First-principles data

compound & case & theory & remark & result \\
\hline
adsorbed atomic Ti on Si/Ti-terminated TiSi$_{2}$(001) (C49 structure) & surface reconstruction not considered & PBEsol + transition-state theory with r2SCAN vibrations & the same calculation in r2SCAN missed its lab check on pure metals' adatoms; its lowest form is Ti on Si's site plus Si adatom; a lower path may exist; uses lower magnetic states in which it wasn't relaxed; this ideal face wouldn't be stable in equilibrium & log10 of the defect's own diffusion coefficient in cm²/s at 300 °C (across [100]) -22.1; log10 of the surface mass-transport diffusivity δD in cm³/s at 100 °C (across [100], stoichiometric crystal) -62.6; log10 of the surface mass-transport diffusivity δD in cm³/s at 300 °C (across [100], stoichiometric crystal) -43.2; log10 of the surface mass-transport diffusivity δD in cm³/s at 400 °C (across [100], stoichiometric crystal) -37.9 \\
excess hydrogen atom in a-Ta$_{50}$N$_{32}$O$_{18}$ & in one cell, at the highest saddle of the easiest endless path, with nearby atoms Ta 1.83, Ta 1.84, Ta 1.89, O 2.10 Å away & r2SCAN & a learned potential made the glass & Bader charge of H -0.60 e; rough partial volume of H 2.5 Å³; largest displacement of a host atom (one of Ta) 0.13 Å \\